Simulation summary

Compound & Space group & Functional & Volume [Å³ per atom] \\
\hline
trigonal BaMg2S3 & P-3m1 & PET-OMat-S (machine-learned potential) & 22.5 \\